Computed values

SrZn2Pd3 in P6/mmm by SevenNet-l3i5 (machine-learned potential) (remark: doubtful: the cell and its end members may not have kept one structure) -> excess enthalpy over a mechanical mixture of P6/mmm SrZn₅ and P6/mmm SrPd₅ -319.3 meV atom⁻¹
SrZnPd4 in Cmmm by PBEsol (remark: doubtful: the cell and its end members may not have kept one structure) -> excess enthalpy over a mechanical mixture of P6/mmm SrZn₅ and P6/mmm SrPd₅ -203.5 meV atom⁻¹